Calculated properties

Ba1 Bi1 K1 in F-43m; DFT-PBEsol (remark: doubtful); directionally averaged hole effective mass (harmonic mean) 0.982 m0
Au1 Ca1 Cu1 Si2 in I-4m2; DFT-HSE06 (remark: without LO-TO splitting); top zone-centre optical mode 439 cm^-1
BeZn4SeTe4 in Imm2, +0.75% biaxial strain in the (001) plane; DD-r²SCANH+SOC; calculated VBM–CBM gap 2.45 eV
Au2 Ni1 Pd1 Sn8 in I4/mmm; DFT-r2SCAN; ΔEf -0.13 eV per atom
B1 In1 N1 P1 in P3m1, at a pressure of 2.5 GPa; DFT-HSE06; calculated VBM–CBM gap 0.77 eV
Ga2AlP3 in I-4m2; PET-OMat-S (machine-learned potential); direction-averaged lattice contribution to the thermal conductivity at 300 K 41.14 W/(m K); κL (⊥ c, 300 K) 44.89 W/(m K); direction-averaged lattice contribution to the thermal conductivity at 300 K with every element isotopically pure 42.30 W/(m K)
Hg1 S4 Zn3 in R3m; DFT-r2SCAN (remark: doubtful); εs 11.1
Al5 As1 P2 Sb2 in I-4m2; DFT-HSE06; ΔEf -0.48 eV per atom
Cd3 Hg2 S1 Te4 in R3m; Stillinger-Weber (force field); GH 19.72 GPa; VRH-averaged elastic modulus E 51.77 GPa; elastic constant C11 74.26 GPa; elastic constant C12 32.59 GPa; elastic constant C13 30.54 GPa; elastic constant C33 78.25 GPa
Ir1 La1 in P63/mmc; DFT-r2SCAN; cell length a 4.478 Å; c-axis lattice parameter 5.780 Å; density 10.96 g/cm3; mean nearest-neighbour (NN) spacing 2.926 Å
Bi2 O1 S2 in Ibam, under +1.5% shear between [100] and [001]; PET-OMAD-S+D3(BJ) (machine-learned potential); strain-induced change in total energy 0.386 meV per atom; shear stress σs 0.401 GPa
Y2Co2RhGe in C2/m; vdW-DF3-opt2; volume per atom 16.1 Å^3/atom
Al5 As4 Ga2 Sb3 in R3m; DFT-HSE06; volume per atom 25.5 Å^3/atom
Al1 Ru3 Ta2 in P4/mmm; rev-vdW-DF2; D(E) averaged from about 0.2 eV below to about 0.2 eV above EF 0.824 states/eV per atom
LaTeSe2O in P4/nmm; LDA+U; calculated VBM–CBM gap 0.00 eV
Cs1 K1 Li2 S4 Sn2 in Cm; DFT-PBEsol (remark: without LO-TO splitting); top zone-centre optical mode 451 cm^-1